Calculated properties

| Formula | System | Theory | Remark | Nuclear quadrupole coupling constant C_Q of ¹⁷O [MHz] |
|---|---|---|---|---|
| low-density non-crystalline InGaZnO$_{4}$ (mass density 4.75 g/cm³) | O atom (bonded to 2 In and 1 Ga; 3.94 Å from the defect) at an O vacancy holding one H (charge +1; as H on metal; the missing O was bonded to 3 In; nearest metals In at 2.2 Å, In at 2.2 Å, In at 3.0 Å, Zn at 3.2 Å and In at 3.7 Å) | HSE06 on r2SCAN geometries | such values missed their lab check; a learned potential made the glass | 4.52 |